* lutetium-doped wurtzite AlN (8.33% of cation sites), (0001) film at +1% biaxial strain, one quasi-random Al44Lu4N48 cell, lowest unconstrained path found for polarization reversal in 48 formula units: HSE06 on r2SCAN+rVV10 geometries calculated VBM–CBM gap (at the transition state) 4.62 eV